With DD-PBE0 on HSE06 geometries, we obtain for a C-vacancy complex in Ge (germanium) (at the measured lattice, charge -3, spin 1/2, about Cs symmetry, nucleus: Ge with 4 Ge at 2.45 to 2.49 Å, 3.54 Å from the atom with the most spin, mean of 2 alike) (remark: the isotropic part lacks core polarization) an isotropic ⁷³Ge hyperfine coupling a of -12.3 MHz and an axial ⁷³Ge hyperfine coupling b (A∥ = a + 2b) of -2.47 MHz.